A Fᵢ⁰ center in Mg₂Zn₂S₃Te in P3m1, No. 156 (32-atom simulation cell, with respect to the elemental phases) was studied in PBEsol+D3(BJ), where its formation energy equals -4.37 eV. A V_P⁰ center (next to 7 Co and 2 Nb) in Nb₂Co₁₂P₇ in P-6, No. 174 (42-atom simulation cell, with respect to the elemental phases) was studied in N12 (remark: doubtful: it includes the strain energy of another functional's geometry), where its formation energy equals 4.45 eV.